Q: What does ωB97X-D3(BJ) give for the gas-phase reaction Hf(CH3O)(MeCp)2(CH3) + cyclo[NHSiH2NHSiH2] → Hf(cyclo[NSiH2NHSiH2])(CH3O)(MeCp)2 + CH4 (second reactant: a molecular model of a silazane ring of two Si; surface modeled: silicon nitride) (remark: a structure keeps a stray imaginary mode)?
A: The H–N bond length (reacting bond, second reactant) is 1.00 Å and the Mayer bond index for the H-N bond that reacts in the second reactant is 0.96.

Q: What does PBEsol on HSE06 geometries give for interstitial Mn in diamond cubic Si (space group Fd-3m) (charge 0, spin 3/2, about C3v symmetry, nucleus: Si with 4 Si at 2.32 to 2.35 Å, 4.8 Å from the atom with the most spin)?
A: The atomic spin population (Voronoi partitioning) is 0.023 electrons.

Task: estimate the scalar-relativistic MP2 result for a pair of neutral Ni and Pb atoms in vacuum (different orbitals for different spins, lowest state found) (remark: unlike r2SCAN's).
Answer: N↑ − N↓ at 1.5 Å separation 0.00

Task: estimate the RPBE on rescaled rev-vdW-DF2 geometries result for Pt in place of one Al atom 1.1 Å below the Al-terminated Al3Ti(110) surface (remark: the same calculation in rev-vdW-DF2 missed its lab check on pure metals).
Answer: reaction energy ΔE for host + Pt(s) → Pt-substituted host + Al(s) -0.80 eV and ΔE<sub>seg</sub> (this site minus the equivalent site at 4.0 Å depth) -0.67 eV

Q: What does binary-encounter-Bethe (BEB) theory on Hartree-Fock orbitals with an ωB97M-V threshold give for gaseous GaH(OH)2 (name: hydridodihydroxogallium) (remark: not checked against measurements)?
A: The Maxwell-averaged electron ionisation rate coefficient ⟨σv⟩ at T<sub>e</sub> = 2 eV is 7e-17 m³/s, the Maxwell-averaged electron ionisation rate coefficient ⟨σv⟩ at T<sub>e</sub> = 3 eV is 7.6e-16 m³/s, the Maxwell-averaged electron ionisation rate coefficient ⟨σv⟩ at T<sub>e</sub> = 5 eV is 6.1e-15 m³/s and the Maxwell-averaged electron ionisation rate coefficient ⟨σv⟩ at T<sub>e</sub> = 10 eV is 3.7e-14 m³/s.

Task: estimate the r2SCAN ΔSCF result for an O atom (neighbours Ga at 1.91 Å (which has 4 O), Zn at 1.93 Å (4 O), Zn at 2.13 Å (4 O), In at 2.18 Å (3 O); 2.52 Å from the defect) at an O vacancy (charge 0; the missing O was bonded to 3 In and 1 Zn; nearest metals In at 1.3 Å, In at 2.1 Å, Zn at 2.2 Å, In at 2.9 Å and Ga at 3.0 Å) in amorphous-phase InGaZnO<sub>4</sub> (remark: not checked against measurements; a learned potential made the glass).
Answer: O 1s core-level shift (CLS) from the mean O binding energy in the pristine film 0.29 eV

Q: What does PBEsol with a finer k-mesh on r2SCAN+rVV10 geometries give for FE HfO<sub>2</sub>(001) (Pca2_1) between Si-terminated WSi<sub>2</sub>(001) plates with no voltage across them (8 cation planes thick, tetragonal WSi2 strained to fit the film, abrupt single-domain model, polarization counted from cubic fluorite) (remark: the same calculation in r2SCAN+rVV10 missed its lab check; includes any change in the interface's bonding)?
A: The ferroelectric modulation of the electron barrier height (polarisation away from minus towards the electrode) is -0.62 eV.

Q: What does PBE0-D3(BJ)//ωB97X-D3(BJ) give for the removal of one fluorine atom from an isolated SiFBrI molecule to leave SiBrI (remark: not checked against measurements)?
A: The D_0 is 4.66 eV.